{"compound": "Cd0.35Zn0.65SnAs2", "space_group": "I-42d", "system": "random alloy", "method": "r2SCAN+rVV10", "mean first-shell distance R for Cd–As pairs [Å]": 2.62, "mean first-shell distance R for Zn–As pairs [Å]": 2.47}
{"compound": "AgPSe", "space_group": "#62", "system": "(011) surface plane, AgP-terminated, with Se beneath", "method": "r²SCAN", "mean of the two principal surface stresses (tension positive) [N/m]": 1.1}
{"compound": "Sn2Cd2AsP3", "space_group": "#5", "system": "C_P, 2b position, fractional coordinates 0, 0.75, 0.5", "method": "HSE06", "trap level Et − Ev (-1/0) [eV]": 0.02, "trap depth Ec − Et (-1/0) [eV]": 0.94}
{"compound": "Al3Ta2Hf2", "space_group": "#191", "system": "(0001) surface plane, terminated by 3 Al, with Ta beneath", "method": "r²SCAN", "E_vac − EF [eV]": 4.48}
{"compound": "yttrium hexacyanocobaltate(III)", "space_group": "#194", "system": "(0001) surface plane, terminated by half a plane of Co, with 3 C beneath, from the bulk band edges", "method": "HSE06", "valence band maximum below the vacuum level [eV]": 8.63}
{"compound": "IrSbS", "space_group": "#29", "system": "(100) surface plane, SbS-terminated, with Ir beneath", "method": "r²SCAN", "outward displacement of the outermost S atoms relative to the slab centre [Å]": -0.14, "outward displacement of the outermost Sb atoms relative to the slab centre [Å]": 0.06}
{"compound": "chalcopyrite AISe", "system": "Ag–In antisite pair, charge: 0", "method": "r2SCAN+rVV10", "antisite pair formation energy (nearby sites) [eV]": 1.05}
{"compound": "Al3NiZr2", "space_group": "#166", "system": "(10-11) surface plane, Zr-terminated, with Al beneath", "method": "r²SCAN", "E_vac − EF [eV]": 3.65}